DFT results

Crystal  Space group  Functional  Remark  ΔH_mix relative to SnGeO4 (I41md) and SnSiO4 (I41md) [meV per atom]
ordered Sn0.5Si0.25Ge0.25O2  Imm2  PBEsol  doubtful: the cell and its end members may not have kept one structure  2.346